First-principles data

Compound; Space group; System; Functional; Remark; Result
SnMo3Se2Te6; P3m1; -; N12; -; D(E) averaged from about 0.4 eV below to about 0.4 eV above EF 0.275 states/eV per atom
KZr3O6; Cm; -; DFT (PBEsol); -; D(E) averaged from about 0.2 eV below to about 0.2 eV above EF 0.452 states/eV per atom
CaPb2Se3; I4/mmm; at the lattice parameters of CaPb2S3; PBE0; -; calculated band gap 1.7 eV
Pt3Tl7; Im-3m; -; OFR2; doubtful: it includes the strain energy of another functional's geometry; ΔEf -0.1 eV atom⁻¹
CaWO4; I4_1/a; +4.5% [110]/[001] shear strain; r2SCAN meta-GGA; -; "mean NN distance 1.898 Å; distance from oxygen to the closest atom in its first coordination shell 1.796 Å; distance from O to its farthest first-shell neighbor 1.802 Å"
Ca4AgAu2Bi; R-3m; -; r2SCAN meta-GGA; -; V/N 27 Å^3/atom
Hf3NbO8; Cmmm; +1% uniaxial strain along [001]; r2SCAN meta-GGA; -; V/N 11 Å^3/atom
Ca2FeN2; C2/m; -; DFT (PBEsol); not the ground state; "unit cell dimension a 10.68 Å; length of lattice vector b 4.908 Å; c 6.566 Å; D_calc 3.695 g/cc; mean NN distance 2.028 Å; angle between the a and c axes of the conventional cell 121.1 deg"
Y2S3; Fddd; +1% (001) biaxial strain; r2SCAN meta-GGA; -; "directional harmonic mean hole mass ⟨1/mh*⟩⁻¹ 0.635 mₑ; strain-induced change in total energy 1.578 meV/atom; mean in-plane normal stress in the tension-positive convention 1.020 GPa"
C6At6; P2_1/c; -; rVV10; -; V/N 27 Å^3/atom
Sc2In2Al3N7; Cm; uniaxial strain ε = -1.6% along [010]; HSE06 hybrid DFT; -; calculated minimum vertical band gap 3.481 eV
CuAgB2S4; I-4; -; PET-MAD-S 1.6 (machine-learned potential); -; ΔEf -0.4 eV atom⁻¹
Cd3SnSeTe3; R3m; -; MACE-MPA-0 (machine-learned potential); without LO-TO splitting; highest Γ-point phonon frequency 128 cm^-1
SnGe9; I-4m2; -; DFT (PBEsol); -; ΔEf 0.0 eV atom⁻¹
SrSi2-type BaSi2; -; +2.4% (001) biaxial strain; HSE06 hybrid DFT; doubtful: two programs disagree under PBEsol; distance from Ba to its farthest first-shell neighbor 3.458 Å
WTiCrC3; P-6m2; P-6m2 site ordering, fraction of unlike pairs = 14%; r2SCAN-L; doubtful: it includes the strain energy of another functional's geometry; ΔEf -0.1 eV atom⁻¹
Ba2ZnP2; Cmc2_1; -; WC; doubtful: it includes the strain energy of another functional's geometry; ΔEf -1.0 eV atom⁻¹
C10H6Se2; P-1; +2% biaxial strain in the (001) plane, other dimensions held; r2SCAN meta-GGA; -; calculated band gap 2.6 eV
TiPdAl; P6_3/mmc; -; PET-OMat-S (machine-learned potential); -; "Voigt–Reuss–Hill shear modulus 48.25 GPa; Young's modulus E in the Hill approximation 129.6 GPa; elastic stiffness constant C11 247.1 GPa; elastic stiffness constant C12 110.8 GPa; elastic stiffness constant C13 77.59 GPa; elastic stiffness constant C33 219.2 GPa"
Sr3Ga3Ge2TaO14; P321; +2% (0001) biaxial strain; MACE-MPA-0 (machine-learned potential); -; "strain-induced change in total energy 4.802 meV/atom; mean in-plane normal stress in the tension-positive convention 2.655 GPa"
TaAl; P4/mmm; at the lattice parameters of TaRu; r2SCAN meta-GGA; -; "mean NN distance 2.743 Å; average Al-site bond length (14 nearest neighbors) 2.924 Å"
MgFeRh4Al2; P4/mmm; -; DFT (PBEsol); -; wavenumber of the lowest-lying optical phonon at the Brillouin zone centre (negative if imaginary) 138.8 cm^-1
V4Ga2GeC; P-3m1; -; SevenNet-l3i5 (machine-learned potential); -; wavenumber of the lowest-lying optical phonon at the Brillouin zone centre (negative if imaginary) 55.71 cm^-1
Zr3Ta4C7; R3m; -; r2SCAN meta-GGA; -; ΔEf -0.9 eV atom⁻¹
Cu4PbGeS4Se2; Cm; -; BEEF-vdW; doubtful: it includes the strain energy of another functional's geometry; ΔEf -0.3 eV atom⁻¹
In2PSb; P-4m2; P = 4.5 GPa; r2SCAN meta-GGA; -; V/N 23 Å^3/atom
AgPt4Zn3; I4/mmm; at the lattice parameters of MgPt4Zn3; r2SCAN meta-GGA; -; D(E) averaged from about 0.2 eV below to about 0.2 eV above EF 0.243 states/eV per atom
MgY2Ni9; R3m; +0.75% biaxial strain in the (10-10) plane; HSE06 hybrid DFT; -; calculated band gap 0.0 eV
ZrTiPt2Si2; P-4m2; -; r2SCAN meta-GGA; -; ΔEf -1.1 eV atom⁻¹
zinc blende MgSe; F-43m; +2.25% [001]/[110] shear strain; mBEEF; -; electron band mass 0.24 mₑ
ScHfGa; P4/nmm; at the lattice parameters of ScHfSn; WC; -; D(E) averaged from about 0.2 eV below to about 0.2 eV above EF 0.939 states/eV per atom
C26H34N4; P-1; -; GAM; doubtful; electron band mass 2.74 mₑ